Calculated properties

Calculations on the (010) surface of orthorhombic ZnGeN2 (against: GaN) with band alignment (HSE06, as a correction to r2SCAN+rVV10) yield a HSE06 conduction band offset relative to GaN of -0.36 eV, a valence-band discontinuity ΔE_v seen by holes from GaN (HSE06 hybrid functional) of 0.41 eV and a lower of the HSE06 electron and hole injection barriers from GaN of -0.36 eV.
Calculations on trigonal Bi2SrO6 (No. 162) with r2SCAN meta-GGA yield a computed smallest valence-to-conduction band separation at the same k-point of 2.00 eV.